## 4H-SiC, silicon–aluminum complex (SiC–AlSi), lowest-energy configuration for each charge state
DD-r2SCAN results
remark: the pair may not be bound; not checked against measurements
acceptor level (0/−) above E$_{v}$: 1.63 eV
shift per unit pressure of the (0/-1) defect level measured from the valence band edge, E$_{T}$ − E$_{V}$: 11 meV/GPa
d(E$_{C}$ − E$_{T}$)/dp, 0/-1 level: -8 meV/GPa

## unmodified ruthenium (0001), ordered monolayer of the amine C10H6F17N (R-NH2 → RNH2*, R = 1H,1H,2H,2H-perfluorodecyl), molecular coverage 2.27 nm⁻², 1 per periodic cell
rev-vdW-DF2 results
remark: this kind of calculation missed its lab check; such changes were mostly too negative
overlayer-induced change in work function ΔW: -1.08 eV

## lanthanum-doped HfO$_{2}$ in the polar Pca2_1 phase, La on 6.25% of cation sites with compensating V_O on 1.56% of O sites, (111) epitaxial film, biaxial strain of -2%, alloy modelled by one Hf$_{30}$La$_{2}$O$_{63}$ SQS, spatially uniform switching where the spacer layers turn polar and the polar layers turn into spacers
r2SCAN+rVV10 results
mean distance moved by the anions relative to the cations: 0.566 Å
Z* of an anion averaged over its travel: -1.95 e

## cubic In$_{2}$O$_{3}$, gallium–aluminum complex (GaIn–AlIn), charge +1, spin 1/2, on the In site with 6 O at a mean 2.18 Å and the In site with 6 O at a mean 2.19 Å, about C1 symmetry, nucleus: O with 1 Al at 1.96 Å and 2 In at 2.22 to 2.35 Å, with the most spin
HSE06 results
isotropic ¹⁷O hyperfine constant A$_{iso}$: -48.9 MHz
¹⁷O anisotropic hfi parameter (A∥ − a)/2: -122 MHz
quadrupolar coupling constant χ of oxygen-17: -12.9 MHz
η$_{Q}$: 0.13
∫(ρ↑ − ρ↓) dV over the atom's Voronoi cell: 0.807 electrons
net s-electron spin within the atom's projector augmented-wave sphere: 0.012 electrons

## unsaturated bond on a Si atom bonded to three other Si atoms, close to the interface of HfO$_{2}$ on Si(001), 0.6 Å into the Si from interface 1, the upper (001) face of Si against HfO2, total charge 0, reaction: Si-F + H2O → Si-OH + HF
HSE06 results
remark: one path at one site in one model; the bonds that change differ from those named; an end point may not be fully relaxed; not checked against measurements
energy of the reaction's starting structure, taking the isolated uncharged passivated site plus H$_{2}$O in vacuum as zero: 0.04 eV

## C [Fd-3m], S on C's site next to interstitial H, net spin 0 μB at charge +1 and 1 μB at charge 0
r2SCAN results
remark: such values missed their lab check
E$_{rel}$ (q = +1, from the q = 0 geometry): 0.47 eV
mean number of phonons emitted (Huang–Rhys factor) on relaxing in charge state +1 from the charge 0 geometry: 6.8
effective phonon energy at charge +1, +1/0 configuration coordinate: 69 meV
E$_{rel}$ (q = 0, from the q = +1 geometry): 0.33 eV
mean number of phonons emitted (Huang–Rhys factor) on relaxing in charge state 0 from the charge +1 geometry: 5.4
effective phonon energy at charge 0, +1/0 configuration coordinate: 61 meV

## the reactant complex of the gas-phase ligand exchange Cu(iPr-amd) + SiH(CH3)3 → CuH + Si(CH3)3(N(C(CH3)(NCH(CH3)2))(CH(CH3)2)), singlet; iPr-amd: N,N'-diisopropylacetamidinate
ωB97X-D3(BJ) results
distance between the Cu and N atoms whose bond is broken in the reaction: 2.02 Å
Cu-N Mayer bond order (bond broken by the reaction): 0.96
distance between the Si and H atoms whose bond is broken in the reaction: 1.61 Å
Si-H Mayer bond order (bond broken by the reaction): 0.49
distance between the Cu and H atoms that become bonded in the reaction: 1.55 Å
Mayer bond order of the new Cu–H bond made by the reaction: 0.44

## wurtzite AlN, platinum-for-aluminum substitution (PtAl), charge +1, spin 1, about C3v symmetry, nucleus: Al with 4 N at 1.87 to 1.89 Å, 3.18 Å from the atom with the most spin, mean of 6 alike
PBEsol on HSE06 geometries results
e²qQ/h of ²⁷Al: -2.57 MHz
∫(ρ↑ − ρ↓) dV over the atom's Voronoi cell: 0.016 electrons

## NbCl$_{5}$* dissociation into NbCl$_{4}$* and Cl* on Si-terminated NbSi$_{2}$(10$\bar{1}$2) with 16.9 preadsorbed Nb atoms per nm², A = 1.53 nm²
optB88-vdW//rev-vdW-DF2 results
remark: the same calculation in rev-vdW-DF2 missed its lab check on clean surfaces' barriers; the surface itself rearranges; the layer rearranges into a lower form than its reference; an adsorbed state may be short-lived; it may split as it lands; counts from the reactant's rearranged layer; the top may be too high, as its layer is in a higher form than the reactant's; the layer is metastable; only an estimate, as no saddle converged
activation barrier relative to the adsorbed reactant: 0.18 eV

## GaN(10$\bar{1}$0), initially unterminated, after 2.0 N/nm² were exchanged for 3 Br each, cell area 0.99 nm²
rev-vdW-DF2//r2SCAN+rVV10 results
shift of the vacuum level from the unmodified surface, relative to the potential deep in the slab: 1.07 eV

## wurtzite AlN with B on 8.33% of the cation sites and Gd on 8.33% of the cation sites, stress-free, one quasi-random Al40B4Gd4N48 cell, uniform polarization reversal through the layered hexagonal structure
LDA results
spontaneous polarisation along c, taken as half the switched charge: 132.5 μC/cm²

## amorphous SiO$_{2}$ with a surface OH density of 4.1 nm⁻², Sn atom (in C6H18N3Sn; bonded to 3 N, and to O of the surface) of the adsorbed product of the step O-H* + Sn(NMe2)4 → O-Sn(NMe2)3* + HNMe2, adsorbate coverage of 0.69 per nm²
r2SCAN ΔSCF on r2SCAN+rVV10 geometries results
remark: its lab check passed, but had no case like this; one small patch, and a learned potential made the glass; the surface is metastable, as it has a lower form; its calibration, in a metal, may not carry over; the product may have lower forms
BE(Sn 3d5/2) relative to E$_{vac}$ of the surface prior to adsorption (single-line experimental calibration): 492.62 eV

## bare monoclinic HfO2(-111), C atom (bonded to 2 O and C, and to O of the surface) of intact adsorbed CF3COOH, coverage 0.76 per nm²
HSE06 ΔSCF on r2SCAN+rVV10 geometries results
remark: not checked against measurements; at best metastable, as a reacted form is lower; a bond of the surface opens
C 1s core-electron binding energy shift (ΔCEBE) relative to C bound to 2 O and C in an isolated CF$_{3}$COOH molecule: -1.62 eV

## Al2 Pt1 [Fm$\bar{3}$m], CaF2 prototype, tensile axis ∥ [111], constant hydrostatic P = 4 GPa, other σ$_{ij}$ relaxed, σ = ε = 0 under pressure alone
RPBE results
remark: past the first instability in r2SCAN
tensile Cauchy stress σ at a strain of 15%: 12.5 GPa
tensile Cauchy stress σ at a strain of 17.5%: 13.6 GPa
tensile Cauchy stress σ at a strain of 20%: 14.4 GPa
tensile Cauchy stress σ at a strain of 22.5%: 15.5 GPa
tensile Cauchy stress σ at a strain of 25%: 16.6 GPa
tensile Cauchy stress σ at a strain of 27.5%: 17.5 GPa

## amorphous mixed oxide of indium, gallium and zinc in the atomic proportions 3:2:1, O atom (bonded to 2 In, 1 Ga and 1 Zn; 3.08 Å from the defect) at an O vacancy (charge +2; the missing O was bonded to 2 In, 1 Ga and 1 Zn; nearest metals In at 2.3 Å, In at 2.3 Å, Ga at 2.3 Å, Zn at 2.4 Å and Ga at 3.6 Å)
r2SCAN results
remark: such values missed their lab check; a learned potential made the glass; includes a lasting rearrangement of the glass
¹⁷O quadrupolar coupling constant C_Q: -3.04 MHz
asymmetry parameter η of the electric field gradient tensor: 0.69

## Ti diffusion along the coincidence interface of Ru(0001) with two sheets of graphene, matched at 13:16 surface cells, rotated by 13.9°, graphene strained by -1% and -1%
rev-vdW-DF2 results
remark: the same calculation in r2SCAN missed its lab check; an idealized interface
E$_{m}$ of the substitutional Ti–Ru vacancy pair along [2$\bar{1}$$\bar{1}$0]: 2.05 eV
E$_{m}$ of the substitutional Ti–Ru vacancy pair along [01$\bar{1}$0]: 2.05 eV

## hydroxylated h-La$_{2}$O$_{3}$(0001) slab carrying 10.0 OH groups per nm², band of the O-H stretch of OH bonded to two La (one mode per cell) at the reacting site after the step O-H* + HfCl4 → O-HfCl3* + HCl, simulation cell of 1.2 nm²
r2SCAN+rVV10 results
remark: such values missed their lab check in r2SCAN+rVV10; one of several forms of this termination; the product may have lower forms
harmonic wavenumber: 3818 cm⁻¹
Morse-corrected vibrational frequency: 3631 cm⁻¹
harmonic vibrational frequency upon H-to-D isotopic substitution: 2780 cm⁻¹

## β-Ga$_{2}$O$_{3}$ [C2/m], calcium–aluminum complex (CaGa–AlGa), charge +1, spin 1, on the Ga site with 6 O at a mean 2.00 Å and the Ga site with 6 O at a mean 2.00 Å, about C1 symmetry, nucleus: Ca with 6 O at 2.12 to 2.31 Å, part of the defect, 2.31 Å from the atom with the most spin
DD-PBE0 on HSE06 geometries results
remark: the sign means little, as η is near 1
⁴³Ca quadrupolar coupling constant C$_{Q}$: 4.50 MHz

## capacitor stack at 0 V (film: wurtzite Al$_{0.67}$Sc$_{0.33}$N (0001), both electrodes: Ru (0001)), 8 cation planes thick, ordered alloy with zigzag chains of the rarer cation, hcp Ru strained to fit the film, abrupt single-domain model, with 1 N added for each outermost cation at its top interface, polarized away from the top interface
r2SCAN+rVV10 results
remark: the same calculation in HSE06 missed its lab check
n-type Schottky barrier with polarisation pointing away from the interface: 2.48 eV
E$_{C}$ − E$_{F}$ at the interface that the polarisation points towards: 1.59 eV
depth of the valence-band maximum below the electrode Fermi level (P away from the interface): 0.62 eV
depth of the valence-band maximum below the electrode Fermi level (P toward the interface): 1.51 eV

## Hf1 O4 Zr1 [Pc], tungsten–gallium complex (WHf–GaHf), polar orthorhombic phase, Hf and Zr in alternate (001) planes, charge -2, spin 3/2, about C1 symmetry, nucleus: Zr with 7 O at 2.04 to 2.25 Å, 3.43 Å from the atom with the most spin
DD-PBE0 on HSE06 geometries results
∫(ρ↑ − ρ↓) dV over the atom's Voronoi cell: 0.009 electrons

## tetragonal perovskite BaTiO$_{3}$, interstitial potassium atom ($\mathrm{K_{i}}$)
r2SCAN results
remark: the perfect host is probably unstable at 0 K
Q$_{Bader}$(K), q = +1: 0.69 e

## cycloocta-1,5-diene adlayer on Rh(100), 1.16 nm² cell, cod: 1,5-cyclooctadiene
rev-vdW-DF2 results
remark: not checked against measurements
average binding energy per adsorbate at 0.9 per nm², with negative meaning bound: -2.36 eV
average binding energy per adsorbate at 1.7 per nm², with negative meaning bound: -2.33 eV
average binding energy per adsorbate at 3.4 per nm², with negative meaning bound: -1.82 eV

## alpha-Al2O3 [R-3c], C on O's site next to Ga on Al's site, charge 0, spin 1, about C1 symmetry, nucleus: O with 4 Al at 1.85 to 2.05 Å, 2.59 Å from the atom with the most spin
HSE06 results
isotropic ¹⁷O hyperfine constant A$_{iso}$: -12.9 MHz
¹⁷O anisotropic hfi parameter (A∥ − a)/2: -4.50 MHz
quadrupolar coupling constant χ of oxygen-17: 2.31 MHz
η$_{Q}$: 0.42
∫(ρ↑ − ρ↓) dV over the atom's Voronoi cell: 0.052 electrons
net s-electron spin within the atom's projector augmented-wave sphere: 0.003 electrons

## Mo/o-HfO$_{2}$/Mo stack in short circuit ((001)-oriented Pca2_1 film, (110)-oriented metal), 8 cation planes thick, bcc Mo strained to fit the film, abrupt single-domain model, polarization counted from cubic fluorite, with 1/2 O removed and 1/2 N added for each outermost cation at its top interface, at the top electrode
PBEsol with a finer k-mesh on r2SCAN+rVV10 geometries results
remark: the same calculation in r2SCAN+rVV10 missed its lab check; includes any change in the interface's bonding
ferroelectric modulation of the electron barrier height (polarisation away from minus towards the electrode): 0.50 eV